Q: What does Boltzmann equation in r2SCAN give for Ba2Sc2O5 (Ima2) (temperature: 300)?
A: The direction-averaged lattice contribution to the thermal conductivity at 300 K from Boltzmann transport theory at the r2SCAN level is 3.20 W/m·K, the minimum over directions of the r2SCAN lattice thermal conductivity (LTC) at 300 K is 2.70 W/m·K, the ratio of the largest to the smallest principal lattice thermal conductivity at 300 K calculated with r2SCAN is 1.42, the mean fractional phonon linewidth ⟨Γ/ω⟩ at T = 300 K from r²SCAN is 3.4 % and the coherence fraction κ_C/(κ_P + κ_C) at 300 K from r2SCAN BTE calculations is 14.33 %.

Task: estimate the Boltzmann equation in r2SCAN result for Cu2MgSiTe4 (I-42m) (temperature: 300, grain: 20).
Answer: direction-averaged lattice contribution to the thermal conductivity at 300 K from Boltzmann transport theory at the r2SCAN level 6.14 W/m·K, lattice thermal conductivity along the least conductive direction at 300 K (BTE, r2SCAN) 5.23 W/m·K, κ_L,max/κ_L,min at 300 K (r2SCAN, BTE) 1.26, mean fractional phonon linewidth at T = 300 K from r²SCAN Boltzmann transport calculations 1.19 %, coherence fraction κ_C/(κ_P + κ_C) at 300 K from r2SCAN BTE calculations 1.10 % and r2SCAN-BTE mean phonon thermal conductivity κ_ph at 300 K with 20 nm grains 1.53 W/m·K

Q: What does Boltzmann equation in r2SCAN+rVV10 give for MgIn2S4 (P4122) (temperature: 300, grain: 50)?
A: The direction-averaged lattice contribution to the thermal conductivity at 300 K from Boltzmann transport theory at the r2SCAN level is 5.65 W/m·K, the lattice thermal conductivity along the least conductive direction at 300 K (BTE, r2SCAN) is 5.38 W/m·K, the κ_L,max/κ_L,min at 300 K (r2SCAN, BTE) is 1.15, the mean fractional phonon linewidth at T = 300 K from r²SCAN Boltzmann transport calculations is 1.83 %, the coherence fraction κ_C/(κ_P + κ_C) at 300 K from r2SCAN BTE calculations is 5.19 % and the orientationally averaged lattice contribution to the thermal conductivity for a crystallite size of 50 nm at 300 K (vdW-corrected r2SCAN) is 1.8 W/m·K.

Task: estimate the Boltzmann equation in r2SCAN+rVV10 result for Ga4SnSb2Se (I-4) (temperature: 300).
Answer: direction-averaged lattice contribution to the thermal conductivity at 300 K from Boltzmann transport theory at the r2SCAN level 8.69 W/m·K, lattice thermal conductivity along the least conductive direction at 300 K (BTE, r2SCAN) 7.92 W/m·K, κ_L,max/κ_L,min at 300 K (r2SCAN, BTE) 1.15, mean fractional phonon linewidth at T = 300 K from r²SCAN Boltzmann transport calculations 1.00 % and coherence fraction κ_C/(κ_P + κ_C) at 300 K from r2SCAN BTE calculations 1.00 %